r2SCAN, for the best-conducting or the mean polarisation run on Ac4GeS3 (space group I4/mmm) (remark: above a zero of ε1 at 1.54 eV that is too damped to count) finished: lowest plasmon resonance energy (max-conductivity or avg. polarization) = 12.15 eV
r2SCAN, for the best-conducting or the mean polarisation run on MgTaN2 (space group P63/mmc) finished: lowest plasmon resonance energy (max-conductivity or avg. polarization) = 1.01 eV